DFT results

At the r²SCAN level, hexagonal Sc3Ru3AsP2 in P-62m (remark: metallic, and in good metals electrons carry most of the heat) shows a bulk-to-shear modulus ratio of 1.81, a longitudinal sound velocity of 6.76 km s⁻¹, a S-wave velocity VS of 3.81 km s⁻¹, an average sound velocity of 4.24 km s⁻¹, a Debye temperature of 507 K and an amorphous limit of the lattice thermal conductivity of 1.3 W m-1 K-1.
According to r²SCAN+rVV10, rhombohedral strontium rhodium phosphide (Sr2RhP) in R3m has a R(450 nm) of 42 %, a R(550 nm) of 43 %, a R(633 nm) of 54 % and a R(650 nm) of 58 %.
According to r²SCAN, tetragonal LiAg2PS4 in I-42m has a shortest P–S distance of 2.06 angstrom, a shortest Ag–S distance of 2.53 angstrom and a shortest Li–S distance of 2.54 angstrom.
At the r²SCAN+rVV10 level, SiS2-type BeI2 shows a bulk-to-shear modulus ratio of 1.60, a longitudinal sound velocity of 2.10 km s⁻¹, a S-wave velocity VS of 1.22 km s⁻¹, an average sound velocity of 1.36 km s⁻¹, a Debye temperature of 125 K and an amorphous limit of the lattice thermal conductivity of 0.24 W m-1 K-1.